Calculated properties

Compound  Symmetry  Theory  Result
CdTl2Br2F2  I4/mmm  r2SCAN+rVV10  electron mass (in the ab plane) 0.75 m_e; electron mass (along c) 0.21 m_e
AlGa4Zn3Y2  P-4m2  r²SCAN  states at the Fermi level 0.26 per eV per atom
RaSi6ON8  Imm2  HSE06  theoretical band gap 5.69 eV
BiSc5Se4  Immm  r²SCAN  states at the Fermi level 0.58 per eV per atom
BiRh6Mg5  Cmmm  r²SCAN  absorption of a small sphere in water (400 to 700 nm) 20 μm²/μm³; absorption of a small sphere in water (700 to 1350 nm) 6.4 μm²/μm³
Cu8SrP4  I4/m  r²SCAN  field gradient Vzz (Sr) 2.07 ×10²¹ V/m²; field gradient's asymmetry (Sr) 0.00; quadrupole coupling size (Sr) 15.3 MHz; highest NQR line (Sr) 2.55 MHz; field gradient Vzz (P) 1.34 ×10²¹ V/m²; field gradient's asymmetry (P) 0.73
PdRh4Ni  P4/mmm  r²SCAN  shear modulus 109 GPa; Young's modulus 280 GPa; Poisson ratio 0.29; density 11.8 g/cm³; hydrostatic bulk modulus 219 GPa; universal anisotropy index 0.49
RhMgCsF6  Imma  r2SCAN shifted to the HSE06 gap  refractive index at 589 nm (along a) 1.65; refractive index at 589 nm (along b) 1.58; refractive index at 589 nm (along c) 1.56
AlCoMnTa  F-43m  r²SCAN  distance to the next valence band 0.00 eV
vanadium beryllide (VBe12)  I4/mmm  r²SCAN  log moment slope with log volume 2.56; hydrostatic bulk modulus 132 GPa
Bi2BaAs2  R-3m  r2SCAN+rVV10  wavelength (dip in reflectance) 690 nm; reflectance (dip in reflectance) 40 %
BaY2Ge3O10  P21/m  r²SCAN  bulk over shear modulus 2.62; longitudinal sound speed 5.38 km/s; transverse sound speed 2.71 km/s; mean sound speed 3.04 km/s; Debye temperature 370 K; minimum lattice thermal conductivity 1.0 W/(m K)
La5B2O2N4  C2/m  r²SCAN  shear modulus 73.5 GPa; Young's modulus 187 GPa; Poisson ratio 0.27; density 6.75 g/cm³; hydrostatic bulk modulus 135 GPa; universal anisotropy index 0.11
Ti2PuBaO6  P4/mmm  r2SCAN+U  sizes of spin moments (with spin-orbit coupling, Pu) 4.60 μB; sizes of spin moments (with spin-orbit coupling, Ti) 0.34 μB; net spin moment (with spin-orbit coupling) 5.85 μB per formula unit
M'-gadolinium tantalate  -  r²SCAN  elastic constant (C11) 305 GPa; elastic constant (C12) 99.5 GPa; elastic constant (C13) 129 GPa; elastic constant (C22) 202 GPa; elastic constant (C23) 97.4 GPa; elastic constant (C33) 315 GPa
Ba2Ga5Al3  P-4m2  r²SCAN  mean Bader basin volume (Ba) 26.3 Å³; mean Bader basin volume (Ga) 23.3 Å³; mean Bader basin volume (Al) 19.6 Å³
Al3MgSr2Ge4  P-4m2  r²SCAN  field gradient Vzz (Sr) -0.23 ×10²¹ V/m²; field gradient's asymmetry (Sr) 0.69; quadrupole coupling size (Sr) 1.71 MHz; highest NQR line (Sr) 0.273 MHz; field gradient Vzz (Mg) -0.17 ×10²¹ V/m²; field gradient's asymmetry (Mg) 0.00
Al3Ni12Mo  P4/mmm  r²SCAN  theoretical band gap 0.00 eV
Sn2CaSe3  P-3m1  HSE06  theoretical band gap 0.66 eV
MoK2RbS4  C2  r2SCAN+rVV10  energy of formation -1.15 eV/atom
V3Ir4Al8  Pm-3m  r²SCAN  interband ε2 (3 eV) 9.4; interband ε2 (5 eV) 7.8
Fe2MgRbBr8  P1  r2SCAN+U+rVV10  quadrupole coupling size (Mg) 1.29 MHz; highest NQR line (Mg) 0.372 MHz
BiTl8  I4/mmm  r²SCAN  unscreened plasma energy of free electrons 5.76 eV; least unscreened plasma energy over polarisations 5.55 eV; lowest plasmon 10.30 eV; plasmonic quality −ε1/ε2 at 633 nm 0.86; sunlight absorbed by an opaque piece 23 %; daylight through a 10 nm film 21 %
Al5Zn3Ca2  P-4m2  r²SCAN  electrons per atom (filled shells, Zn 3d) 10; band centre from the Fermi level (filled shells, Zn 3d) -7.45 eV; electrons per atom (filled shells, Al 3p) 2.7; band centre from the Fermi level (filled shells, Al 3p) -2.99 eV
V2ZrNa3Se6  C2/m  r²SCAN  volume 21.8 Å³/atom
VBaOF4  Pca21  r2SCAN+U  bulk over shear modulus 2.26; longitudinal sound speed 4.40 km/s; transverse sound speed 2.32 km/s; mean sound speed 2.60 km/s; Debye temperature 322 K; minimum lattice thermal conductivity 0.87 W/(m K)
ScCdBaF7  Cmcm  r²SCAN  theoretical band gap 5.74 eV
Au6BaSi  R-3m  r²SCAN  bulk modulus 92 GPa
Sr2Pt5Ag5  Pmmm  r²SCAN  mean interband ε2 from 800 to 2500 nm 20
In4Ni4Y3  Immm  r²SCAN  wavelength (dip in reflectance) 600 nm; reflectance (dip in reflectance) 53 %
In3Zn4AgBa2  P-4m2  r²SCAN  reflectance (450 nm) 53 %; reflectance (550 nm) 61 %; reflectance (633 nm) 63 %; reflectance (650 nm) 64 %
MgCu5Zn7  Imm2  r²SCAN  unscreened plasma energy of free electrons 5.78 eV; least unscreened plasma energy over polarisations 5.57 eV; lowest plasmon 12.34 eV; plasmonic quality −ε1/ε2 at 633 nm 1.1; sunlight absorbed by an opaque piece 22 %; daylight through a 10 nm film 18 %